r2SCAN + T-matrix and Boltzmann transport run on 4H-SiC (space group P63mc), C-site Li (Li_C), 4H, C(k) site, q = +3, off-center Li (vacancy-interstitial-like), no phonon-carrier scattering, n_def = 1×10²⁰ cm⁻³, orientational average (remark: this method missed its lab check on dopants that give free carriers; the defect's scattering is probably a little low) finished: κL reduction at 300 K = 61 %, thermal resistivity increment ΔW (300 K) = 3.6 m K/kW